Calculated properties

ordered Ga0.4Al0.6N in I4/mmm, tetragonal, (001) surface, 10.3 Å slab | DFT-HSE06 | electron affinity (EA): 1.72 eV
CaMg5Pt6 in Cmmm, orthorhombic | HSE12 | average DOS within approximately ±0.4 eV of the Fermi level: 0.183 states/eV per atom
Pd2CuAl in I4/mmm, tetragonal | DFT (LDA) | average DOS within approximately ±0.4 eV of the Fermi level: 0.253 states/eV per atom
FePd2Ni5 in I4/mmm, tetragonal, (100) surface, 9.1 Å slab | HSE12s | computed energy band gap: 0.00 eV
PdSi15O32 in P1, triclinic | DFT-HSE06 (remark: doubtful: the cell isn't fully relaxed) | computed width of the largest electronic gap close to E_F: 2.544 eV | computed E_LUMO − E_HOMO: 2.152 eV | highest spin magnetic moment among all atomic sites: 0.778 Bohr magnetons
MoSi2-type Au2Al in I4/mmm, tetragonal, substitutional Hg on the Al site, on 1 of 9 sublattice sites | PET-OMat-S (machine-learned potential) | substitutional energy: 1.66 eV
roquesite (CuInS2), substitutional Ta on the Cu site, on 1 of 8 sublattice sites | DFT-r2SCAN | substitutional energy: 2.76 eV
CaPd2PAs in I4mm, tetragonal, (100) surface, 6.3 Å slab | rMS-RPBEl | vacuum work function: 3.77 eV
Nb8Pd in I4/mmm, tetragonal, neutral H at an interstitial site, cell size N_atoms = 27 | HSEsol | average DOS within approximately ±0.4 eV of the Fermi level: 0.663 states/eV per atom
Rb2AgNbS4, (010) film, ca. 14 Å thick | DFT-r2SCAN | electron affinity (EA): 3.16 eV
SrCaGe in F-43m, cubic, (110) surface, 13.0 Å slab | DFT-HSE06 | computed energy band gap: 0.45 eV
MgAgBi in P4/nmm, tetragonal, substitutional S on the Bi site, on 1 of 8 sublattice sites | DFT (LDA) (remark: doubtful: it includes the strain energy of another functional's geometry) | substitutional energy: -0.80 eV
Ti3VFe4 in P4/mmm, tetragonal | DFT-r2SCAN (remark: doubtful) | average DOS within approximately ±0.2 eV of the Fermi level: 0.455 states/eV per atom | spin polarization P close to the Fermi level: 49.46 % | highest spin magnetic moment among all atomic sites: 1.418 Bohr magnetons
La3Co2In4 in P3, trigonal, substitutional Zn on the In site (next to 3 In and 6 La), on 1 of 12 sublattice sites | mBEEF (remark: doubtful: the result may owe much to the strain of another method's geometry) | average DOS within approximately ±0.4 eV of the Fermi level: 0.770 states/eV per atom
CsCl-type CsH in Pm-3m, cubic, (110) surface, 15.8 Å slab | vdW-DF-C09 | surface energy: 0.34 J/m2
LaPdSn in P-62m, hexagonal, (10-10) surface, 19.7 Å slab | DFT-HSE06 | average DOS within approximately ±0.2 eV of the Fermi level: 0.359 states/eV per atom
LaIrSiN in P4/nmm, tetragonal, substitutional Ga on the Si site, on 1 of 8 sublattice sites | AM05 | average DOS within approximately ±0.4 eV of the Fermi level: 0.341 states/eV per atom
Mn2AlSi in I4/mmm | r²SCAN+rVV10 | magnetic moment per atom: 1.19 μB per atom
VSn2S4Se2 in C2/m, monoclinic, sheet, 1L | HSE06+D3(BJ) | magnetic moment per atom: 0.11 μB per atom
WCoGe in P-62m, hexagonal, (10-10) surface, 20.7 Å slab | HSE12s | computed energy band gap: 0.00 eV
Ru2PtNiAl4 in P4/mmm, tetragonal, (110) surface, 8.5 Å slab | HSE12 (remark: doubtful: it includes the strain energy of another functional's geometry) | surface energy: 2.16 J/m2
Nb4AuSiC2 in P-6m2, hexagonal, neutral vacancy on the C sublattice, 32-atom simulation cell, with respect to the elemental phases | DFT-PBEsol | formation enthalpy: 2.39 eV
Sr2Pd3ZnSi4 in P-4m2, tetragonal, substitutional As on the Si site (site 2 of 3), doped with 25% arsenic | DFT-PBEsol | average DOS within approximately ±0.4 eV of the Fermi level: 0.423 states/eV per atom
TaRh6Pt5 in Cmmm, orthorhombic, substitutional Au on the Pt site (site 2 of 3), on 1 of 15 sublattice sites | DFT-r2SCAN | substitutional energy: 0.92 eV